Calculated properties

vdW-DF3-opt2 gives Ba3O8PTi3 (P1) (middle pair) (remark: doubtful: it includes the strain energy of another functional's geometry) an interaction energy of the pair (negative for attraction) of -2.803 eV. DFT-HSE06 predicts that a V_Cu[0] center (7-fold site) in Cu3Ge2Sr (P6_3/mmc) (36 atoms per supercell, pure elements as reference) (remark: doubtful: it includes the strain energy of another functional's geometry) has a formation energy of 0.69 eV. DFT (LDA) gives a sheet of Sb6S4Se2Te3 (Cm) (1 layer) (remark: doubtful) an ionization potential of 5.24 eV. rev-vdW-DF2 predicts that a (110) film of PtGe2 (about 11 Å thick) has a work function of 4.89 eV. HSEsol predicts that a Pb_V center in L12 Pd3V (doped with 12.5% lead) (remark: not the ground state) has a density of states within about 0.4 eV of the Fermi level of 0.421 states/eV per atom, a spin polarisation near the Fermi level of 26.44 %, a net spin moment of the cell of 12.09 μB and a largest spin moment on one atom of 2.034 μB. DFT (LDA) predicts that the (11-20) InO3Sb surface (R3m) (film thickness 8.9 Å) has an ionization potential of 7.11 eV. GAM gives a neutral Ga-on-Pt antisite in Pt3GaO8 (R-3m) (24-atom cell) a density of states within about 0.4 eV of the Fermi level of 0.682 states/eV per atom. DFT-HSE06 predicts that NbTa11 (Cmmm) has a calculated band gap of 0.00 eV.